Simulation summary

crystal, space group, system, method, remark, effective mass of electrons [m_0]
carbon dioxide (CO₂), #167, 1 GPa, PBEsol+D4, -, 0.73
In₄AlP₄Sb, #44, 2 GPa, MGGAC, -, 0.18
Se₂S, #4, -, HSE06+D3, doubtful: it relaxed to a cell whose proportions differ from the given one's by over 8%, 0.64
Al2Si2O7, P21/c, -, r²SCAN, -, 0.43
Si₂HCl₅, #14, 1.5 GPa, r²SCAN+D3(BJ)-ATM, doubtful, 2.17
HgCdS₂, #160, in the HgZnS₂ lattice, GGA-PBEsol, doubtful: the gap is so narrow that the bands may be inverted, 0.04
C₆Al₂Cl₁₀N₂S₄, #2, -, r²SCAN+rVV10, doubtful, 2.01
xenon dichloride (XeCl₂), #139, -, DFT-LDA, doubtful, 0.52